Computed values

With r2SCAN, we obtain for an extra N atom in amorphous Ta50N32O18 (in one cell, at the most stable site, with nearby atoms Ta 2.12, Ta 2.16, Ta 2.17, Ta 2.23, Ta 2.35 Å away) (remark: a most stable site has a host atom moved to another place, and a lower one may have been missed; a learned potential made the glass) a N vibrational frequency (frozen host, lowest of three modes) of 407 cm-1, a second-highest of the three vibrational frequencies of N in the frozen host of 505 cm-1 and a highest of the three normal-mode frequencies of nitrogen in a rigid host of 627 cm-1.